Computed values

- amorphous organosilicate dielectric (SiCOH) containing one -CH3 group per silicon atom (simulated as Si₂₂C₂₂O₃₃H₆₆), reaction Si-CH3 + H2 → Si-H + CH4 of one molecule with one Si-CH3 bond, one representative 1.85 Å Si–C bond, first shell of attacked Si: 3 O + 1 C, of leaving C: 3 H + 1 Si at 110°, 111° and 112° from the bond, values for the reacted structure: r²SCAN+rVV10 (remark: the glass is a bond-switching model) interatomic distance from the attacked Si center to the attacking H of the reacting molecule 1.48 Å
- amorphous InGaZnO4 of low density (5.24 g/cm³), O atom (bonded to 1 Ga and 2 Zn; 3.44 Å from the defect) at an O vacancy (charge +2; the missing O was bonded to 1 In, 1 Ga and 1 Zn; nearest metals Ga at 2.1 Å, In at 2.4 Å, Zn at 2.4 Å, Zn at 2.8 Å and In at 3.2 Å): HSE06 on r²SCAN geometries (remark: such values missed their lab check; a learned potential made the glass) ¹⁷O QCC (C_Q) 4.38 MHz
- Co₂Al₉ (P2₁/c), structure optimized with r2SCAN, axes chosen so that c > b > a: LAK + Boltzmann transport with a constant mean free path (remark: the same calculation in r2SCAN missed its lab check; so anisotropic that a polycrystal's value can lie far from the mean) nH(295 K) from the magnitude of the mean Hall coefficient 2.34 ×10²² cm⁻³, μH(295 K) per nm of mean free path 0.975 cm²/(V s)
- GaP (F4̄3m), Ni interstitial at the P-core 30° Shockley partial dislocation, Burgers vector 1/6⟨112⟩, line along ⟨110⟩, glide plane (111), core structure: glide set, with its core atoms paired along the line, one defect per 15.4 Å of line: r2SCAN meta-GGA (remark: not checked against measurements) +1/0 charge-state transition energy in the bulk crystal, away from the dislocation, referenced to the bulk valence band edge 0.22 eV
- gaseous SeEt2, name: diethylselenium: binary-encounter-Bethe (BEB) theory on Hartree-Fock orbitals with an ωB97M-V threshold (remark: not checked against measurements) total electron-impact ionization cross section at 10 eV 0.594 Å², total electron-impact ionization cross section at 12 eV 1.32 Å², total electron-impact ionization cross section at 15 eV 2.86 Å², total electron-impact ionization cross section at 20 eV 6.28 Å², total electron-impact ionization cross section at 30 eV 11.1 Å², total electron-impact ionization cross section at 50 eV 14.9 Å²
- gaseous TaF5(NMe3)⁺, doublet, in loosely held pieces, cation of: pentafluoro(trimethylamine)tantalum: ωB97X-D3(BJ) energy of zero-point vibrations 3.582 eV
- gas-phase dissociative electron attachment e⁻ + HfCp(NMe2)2 → HfCp(NMe2)⁻ + NMe2: r²SCAN-D4//ωB97X-D3(BJ) (remark: not checked against measurements) minimum energy thermochemically required for the reaction at 0 K 3.52 eV
- a C dangling bond (backed by three Si) near the interface of Al2O3 on 4H-SiC(0001), 0.9 Å into the 4H-SiC from interface 2, the C face, (000-1), of 4H-SiC against Al2O3, total charge +1, reaction: among the atoms of C-H + H in a bond of the channel, a step that breaks C-Si, C-H and Al-H and forms C-H and C-Al: HISS (remark: one path at one site in one model; the products have a lower arrangement; the same calculation in HSE06 missed its lab check) energy of the final state relative to the neutral dangling bond alone, H2 in the gas and a hole at the valence edge of 4H-SiC -1.85 eV
- HfZrO4 (Cmmm), interstitial Si: r²SCAN with HSE06 band edges (remark: a lower state may be missing; an unsure finite-size correction; the host's gap may be too narrow) transition level ε(4+/2+) measured from the VBM 4.12 eV, transition level ε(4+/2+) measured down from the CBM 1.18 eV
- clean Co(0001), Si atom (in C3H9Si; bonded to 3 C, and to 3 Co of the surface) of reacted SiHMe3 (split into C3H9Si (on Co) and H (on Co)), surface coverage 1.19 nm⁻²: RPBE ΔSCF on r²SCAN+rVV10 geometries (remark: not checked against measurements; other products may be lower) core-level Si 2p3/2 binding-energy shift (relative to Si bonded to H and 3 C in gaseous SiHMe3, after adding the adsorbate-free surface's work function) -1.68 eV
- Si(SiH₃)(OH)₂-SiH₃ + 2 HF (aqueous Si–Si cleavage, Si cluster model), associative route in 1 M pre-associated etchant with 3 extra explicit solvent waters: r²SCAN-D4/SMD//B3LYP-D4 (remark: this method missed its lab check; the change with temperature is unreliable) per-bond log10 TST rate (rate in s⁻¹) for 1 M preassociated etchant at T = 80 °C 0.7
- amorphous SiO₂ surface with an OH density of 4.1 nm⁻², HfCl4 adsorbed on a full inhibitor layer of HCOOH (bound by HCOOH + OH* → CHO2* + H2O; 4.1 per nm²), less one molecule per cell,, in-plane cell area 1.45 nm², pressure of the gas 10 Pa: transition-state theory on ωB97M-V//r²SCAN+rVV10 (remark: not checked against measurements; one patch of a glass that a learned potential made; the slab has a lower form; with estimated vibrations) log10 of the equilibrium site occupancy (fraction of sites) by the intact molecule at 250 °C, neglecting reactions -1.6
- CHNH* dissociation into HCN* + H* on ScSi(010) (Sc/Si termination, c < a < b setting): RPBE//rev-vdW-DF2 energy barrier for the surface reaction from the adsorbed initial state 1.34 eV
- amorphous GeS2, reaction Ge-S + HF → Ge-F + H-S of one molecule with one Ge-S bond, at one 2.26 Å bond picked as typical, with the attacked Ge bonded to 4 S, and the leaving S to 2 Ge at an angle of 82° to the bond: r²SCAN+rVV10 (remark: this method missed its lab check on reaction energies; a learned potential made the glass) E(product) − E(empty glass) − E(free molecule) -0.16 eV
- an O vacancy in a stack of amorphous SiO2 between Mo(110) electrodes with 1.8 more O per nm², 9.2 Å from the electrode's outer plane at interface 1, in the amorphous SiO2, at a site bonded to 2 Si, 8.9×10¹³ per cm²: LAK (remark: one site in one model) stable charge state for EF at the electrode Fermi level 0.00 e, Bader charge transfer from defect to electrode, in electrons gained by the electrode -0.01
- splitting of the Si–O linkage of Si(OSiH₃)₂(NH₂)-OSiH₃ (a molecular model of silicon oxynitride) by a molecule of H₃PO₄ in aqueous media, 1 M etchant, 3 more waters treated explicitly, associative channel: ωB97M-V/C-PCM//B3LYP-D4 (remark: this method missed its lab check; the change with temperature is unreliable; probably overstates the barrier, as another protonated group would leave first) log10(k_Eyring/s⁻¹) per bond at 80 °C with 1 mol/L etchant 2.9, log10(k_Eyring/s⁻¹) per bond at 160 °C with 1 mol/L etchant 2.7
- diamond (C), chromium interstitial, neutral charge state: PBEsol (partly with r²SCAN force constants) + T-matrix (remark: not checked against measurements; from a small supercell, whose images affect the defect strongly; rough, as a distortion around the defect is nearly unstable) phonon-scattering resonance frequency f_res 3.9 THz
- α-Al2O3 (R-3c), Ni on Al's site, charge +1, no free-carrier scattering, 1e20 defects/cm³: HSE06 (partly with r²SCAN force constants) + T-matrix and Boltzmann transport (remark: the same calculation in r2SCAN missed its lab check on dopants that give free carriers; the defect's scattering is probably a little low) average phonon-defect scattering rate at 2 THz 0.21 ns⁻¹, average phonon-defect scattering rate at 3 THz 1.2 ns⁻¹, average phonon-defect scattering rate at 4 THz 4.5 ns⁻¹, average phonon-defect scattering rate at 6 THz 36 ns⁻¹, average phonon-defect scattering rate at 8 THz 59 ns⁻¹, average phonon-defect scattering rate at 12 THz 68 ns⁻¹
- In-Ga-Zn oxide (amorphous, 1:1:2 metal atomic ratio), O atom (bonded to 1 In, 1 Ga and 1 Zn; 2.84 Å from the defect) at interstitial H (charge -1; as a hydroxyl; nearest metals Ga at 2.5 Å, Zn at 2.8 Å, In at 2.9 Å, Ga at 3.0 Å and Zn at 3.3 Å): HSE06 on r²SCAN geometries (remark: such values missed their lab check; a learned potential made the glass; metals trap two of the electrons, and in HSE06 such forms are almost never as stable as charge +1; includes a lasting rearrangement of the glass) ¹⁷O QCC (C_Q) 4.51 MHz
- Si etch reaction in which HO₂⁻(aq) cleaves the Si-Si bond of the model cluster Si(SiH₃)(OH)₂-SiH₃ and retains its own O-O bond, 1 M etchant, 3 more waters treated explicitly, associative channel: LC-ωPBE-D3(BJ)/SMD//B3LYP-D4 (remark: this method missed its lab check) Gibbs energy change ΔG for forming the prereaction complex from the separated reactants at 25 °C -12.4 kJ mol⁻¹, G(TS1) − G(separated reactants) for Si–O formation at 25 °C 19.7 kJ mol⁻¹, Gibbs free energy of the intermediate (adduct) relative to the separated reactants at 25 °C 8.7 kJ mol⁻¹, G_TS2 − ΣG(isolated reactants) at 25 °C (cleavage of the Si–Si bond and transfer of H) 34.4 kJ mol⁻¹, Gibbs free energy of the product complex relative to the separated reactants at 25 °C -93.9 kJ mol⁻¹
- amorphous In-Ga-Zn oxide (In:Ga:Zn = 2:1:2), O atom (bonded to 2 In and 1 Zn; 3.55 Å from the defect) at an O vacancy holding one H (charge -1; as H on metal; the missing O was bonded to 3 In and 1 Ga; nearest metals Ga at 1.6 Å, In at 2.2 Å, In at 2.4 Å, In at 2.5 Å and Ga at 3.4 Å): HSE06 on r²SCAN geometries (remark: such values missed their lab check; a learned potential made the glass; the structure isn't a minimum in HSE06; it may ionize in a larger cell; metals trap two of the electrons, and in HSE06 such forms are almost never as stable as charge +1) ¹⁷O QCC (C_Q) 5.44 MHz
- amorphous In-Ga-Zn oxide (In:Ga:Zn = 1:3:6), Zn atom (bonded to 4 O; 3.66 Å from the defect) at interstitial H (charge +1; as a hydroxyl; nearest metals Zn at 2.4 Å, Zn at 2.5 Å, Zn at 2.7 Å, Ga at 2.9 Å and In at 2.9 Å): HSE06 on r²SCAN geometries (remark: such values missed their lab check; a learned potential made the glass) nuclear quadrupole coupling constant C_Q of ⁶⁷Zn 38.1 MHz
- interstitially dissolved C at the [001] symmetric tilt Σ5 (210) boundary in CsCl-type RuAl, minimum-energy interstitial configuration, one solute per 1.19 nm²: r2SCAN meta-GGA (remark: not checked against measurements) E_seg relative to a bulk RuAl interstitial site (negative = bound) -0.61 eV
- amorphous HfO2 with 6.7 OH per nm², reaction O-H* + HfCp2Cl2 → O-Hf(C5H5)Cl2* + CpH (HfCp2Cl2 = dichlorobis(cyclopentadienyl)hafnium), 1.19 nm² cell: ωB97M-V//r²SCAN+rVV10 (remark: r2SCAN+rVV10 missed its lab check on barriers; one patch of a glass that a learned potential made) activation barrier relative to the adsorbed state 0.85 eV, TS energy relative to separated reactants -0.66 eV
- an isolated pair of neutral Au and Tl atoms, lowest electronic state found, relative to the separate atoms: scalar-relativistic PBE0 (remark: not checked against measurements) interaction energy ΔE_int at 1 Å 391.0 eV, interaction energy ΔE_int at 1.1 Å 252.0 eV
- the reaction CHCHCHCHCHO* + O* → CHCHCCHCHO* + OH* on Cu(111): harmonic transition-state theory on rev-vdW-DF2 (remark: this method missed its lab check on barriers) log10 of the forward rate coefficient in s⁻¹ per surface site at 200 °C, for unit coverages of the reactants 5.9, log10 of the forward rate coefficient in s⁻¹ per surface site at 300 °C, for unit coverages of the reactants 7.2, log10 of the forward rate coefficient in s⁻¹ per surface site at 400 °C, for unit coverages of the reactants 8.1, log10 of the backward rate constant in site⁻¹ s⁻¹ at 300 °C and unit coverages 5.7
- ε-Cu₃Sn (Pmmn), cell chosen so that a < b: LAK (remark: not checked against measurements) ballistic conductance per unit area across the (111) plane 0.779 ×10¹⁵ S/m², orientation-averaged ballistic conductance per unit area 0.772 ×10¹⁵ S/m²
- bare Ru(0001), surface Ru atom (bonded to 9 Ru, and to 2 C and Ru of the adsorbate; 0.2 Å above the adsorbate-free surface's top heavy atom) beside reacted (benzene)(1,3-cyclohexadiene)ruthenium (split into C12H13Ru (on Ru) and H (on Ru)), coverage 0.99 per nm²: r²SCAN ΔSCF on r²SCAN+rVV10 geometries (remark: its lab check passed, but had no case like this; other products may be lower) Ru 3d5/2 binding energy (referenced to the Fermi level, calibrated to one measured line) 279.91 eV, ΔEB(Ru 3d5/2) relative to the substrate line -0.08 eV, initial-state contribution to the substrate-referenced ruthenium 3d5/2 binding-energy shift -0.08 eV, relaxation contribution to the Ru 3d5/2 chemical shift with respect to the substrate peak 0.00 eV
- zinc-blende ZnS(110), with one H2S for each top Zn, a third of them split into SH and H, O atom (in ClMoO2; bonded to Mo; accepting an H bond from S; one of 2 alike) of the adsorbed product of the step S-H* + MoO2Cl2 → S-MoO2Cl* + HCl, surface coverage 0.82 nm⁻²: HSE06 ΔSCF on r²SCAN+rVV10 geometries (remark: its lab check passed, but had no case like this; the surface is metastable, as it has a lower form; the product may have lower forms; less sure, as electrons probably drifted into a level that the hole pulls down) O 1s core-electron binding energy (CEBE) from the adsorbate-free substrate's vacuum level on a scale anchored to one measured line 535.60 eV
- H₂SO₄-induced splitting of In(OH)₂(H₂O)-AsH₂ (InAs model cluster) at its In–As bond under aqueous conditions, 3 additional explicit water molecules, 1 M preassociated etchant, incoming ligand binds to the metal first: PBE0-D3(BJ)/SMD//B3LYP-D4 (remark: this method missed its lab check; the metal has fewer neighbors than in many solids, so may react far more easily than its film; the metal may hold too few waters; ωB97M-V's barriers on metals are below measured ones) effective activation Gibbs energy at 25 °C (maximum rise above the lowest preceding minimum, reactants included) 96.0 kJ mol⁻¹, per-bond log10 TST rate (rate in s⁻¹) for 1 M preassociated etchant at T = 25 °C -4.0
- an antiparallel bilayer of PtSe2 on HfS2 sliding from AbC AcB to AbC BaC stacking, sites lettered from the bottom, anions in capitals, strained to a common lattice: DFT-LDA (remark: not checked against measurements) peak interlayer shear stress (out of AbC AcB stacking) 434 MPa
- Ru substituting for Si at the (011) twin boundary in C54 TiSi₂, 3.53 solute atoms per nm², with a the shortest axis and c the longest: PBEsol + Landauer transport (remark: the same calculation in r2SCAN missed its lab check on pure metals' clean boundaries; may not be converged) solute-induced increase in specific grain boundary resistance 1.2 fΩ m², specific resistance 1.98 fΩ m², mean electron reflection probability 54.8 %, area-normalised Landauer conductance, G/A 0.2762 ×10¹⁵ S/m²